DFT results

When a Ti atom (bonded to 4 O) of intact adsorbed Ti(OiPr)4 on adsorbate-free Ru(0001) (0.63 nm⁻² coverage) is calculated with r2SCAN+rVV10, the shortest Ti–O bond is 1.81 Å, the longest Ti–O bond length is 1.88 Å and the z coordinate relative to the highest non-hydrogen atom of the slab without adsorbate is 2.5 Å.